First-principles data

| compound | symmetry | system | method | remark | result | experimental value |
|---|---|---|---|---|---|---|
| hexagonal CuCoAl | P-62m, hexagonal | - | PBEsol | - | density of electronic states g(E) within roughly 0.4 eV on either side of the Fermi level 0.709 states/eV per atom; spin polarization near the Fermi level -29.89 %; largest local magnetic moment (spin contribution) 0.883 μ_B | - |
| monoclinic In5GaTeSe5 | Cm, monoclinic | - | rVV10 | - | cell volume per atom 31.0 Å^3/atom | - |
| monoclinic MgZn3Ag2F10 | Cm, monoclinic | - | PBEsol | doubtful | hole effective mass (harmonic mean over directions) 4.208 m₀ | - |
| Ruddlesden-Popper Ba2SnO4 | - | - | HSE06 | - | computed minimum vertical band gap 4.793 eV | - |
| monoclinic Sr2RuCuZn6 | C2/m, monoclinic | - | PBEsol | - | density of electronic states g(E) within roughly 0.4 eV on either side of the Fermi level 0.481 states/eV per atom | - |
| stannite Cu2CdSnS4 | - | - | HISS | doubtful | computed largest gap near E_F 1.548 eV | band gap 1.39 eV (tetragonal) |
| (010)-oriented monoclinic KSnH surface | P2_1/m, monoclinic | 9.2 Å thick film | HLE16 | - | ionization energy 3.45 eV | - |
| (11-20)-oriented rhombohedral BaCoF6 surface | R-3m, rhombohedral | 3.6 Å thick film | r²SCAN | - | EA 7.49 eV | - |
| orthorhombic SrCaMgPAs | Cmc2_1, orthorhombic | N incorporated on the P sublattice, sublattice concentration 1/6 | HSE06 | - | length of lattice vector a 4.256 Å; b 16.38 Å; c-axis lattice parameter 7.282 Å; mean distance between the dopant and its 6 nearest neighbours 2.658 Å; volume change per atom -2.432 % | - |
| orthorhombic SrO4Cl2 | Ccce, orthorhombic | atomically thin sheet, 1L | r²SCAN+D3(BJ) | - | hole effective mass (harmonic mean over directions) 3.360 m₀ | - |
| (10-10)-oriented hexagonal Hf2AlB6 surface | P6/mmm, hexagonal | 4.6 Å thick film | PBEsol | - | density of electronic states g(E) within roughly 0.2 eV on either side of the Fermi level 0.436 states/eV per atom | - |
| tetragonal Y4Ru3Ni | I4/mmm, tetragonal | - | PBEsol | - | compression modulus 117 GPa | - |
| Al6PAs5 | P-4m2 | neutral Al interstitial, 48-atom cell | TASK | - | computed largest gap near E_F 1.502 eV; computed HOMO-LUMO energy gap ΔE_HL 0.000 eV | - |
| tetragonal Co2CuSi2 | P4/mbm, tetragonal | Fe incorporated on the Co sublattice, sublattice concentration 1/12 | r²SCAN | - | density of electronic states g(E) within roughly 0.4 eV on either side of the Fermi level 0.336 states/eV per atom | - |
| KLiS | P63/mmc | (11-20) surface, 10.4 Å film | r²SCAN | - | EA 1.54 eV | - |
| cubic IrO2 | Pa-3, cubic | - | optB88-vdW | - | density of electronic states g(E) within roughly 0.4 eV on either side of the Fermi level 0.627 states/eV per atom | - |